formula; system; method; remark; classical electron-capture energy barrier from the crossing of the configuration-coordinate curves, initial charge -1 [eV]; nonradiative electron capture barrier in the Marcus approximation, charge state -1 before capture [eV]
baddeleyite-type hafnium oxide; Sn-vacancy pair (SnHf–VO), O site with 3 Hf ligands, mean bond length 2.08 Å, net spin moment 1 μB when the charge is -1 and 0 μB when it is -2; HISS; such barriers missed their lab check, and real ones can be far lower; 0.00; 0.00